compound, symmetry, case, method, remark, result
YAG (Y3Al5O12), Ia-3d, Er on Y's site, r2SCAN, this charge state isn't settled, "closest erbium–oxygen distance, charge state +1 2.28 Å; Er off-site displacement, q = +1 0.14 Å"
hexagonal La2O3, -, Er_La defect, DD-RSH-CAM, this charge state isn't settled, "closest erbium–oxygen distance, charge state -2 2.19 Å; Er off-site displacement, q = -2 0.12 Å"